Q: What does PBE+D3(BJ) give for SbBr3 (C2/m)?
A: The lattice constant a is 6.992 Å, the unit-cell edge length b is 12.12 Å, the c lattice constant is 6.821 Å, the D_calc is 4.412 g/cm^3, the mean nearest-neighbour (NN) spacing is 2.828 Å and the angle between the a and c axes of the conventional cell is 109.7 °.
Measurements on SbBr3 (phase not stated) find a density of 4.35 g/cm³ (298 K).

Q: What does DFT (PBE) give for AlMo2N6W3 (Cm)?
A: The lattice constant a is 12.31 Å, the unit-cell edge length b is 2.853 Å and the c lattice constant is 7.499 Å.